Calculated properties

Calculations on Cd substituting for Si at the Lomer dislocation in Si (elemental silicon) in Fd-3m, no. 227 (Burgers vector 1/2⟨110⟩, line along ⟨110⟩, glide plane (001), core structure: 5/7 ring, one defect per 15.4 Å of line) with r2SCAN (remark: the crystal between the cell's cores is strongly sheared) yield a nearest-neighbour distance of Cd in the bulk, charge state -1 of 2.48 Å, a Lowdin charge of Cd, bulk defect in charge state -1 of 1.28 e and a Hirshfeld magnetic moment of Cd in the bulk in charge state -1 of 0.14 μ_B.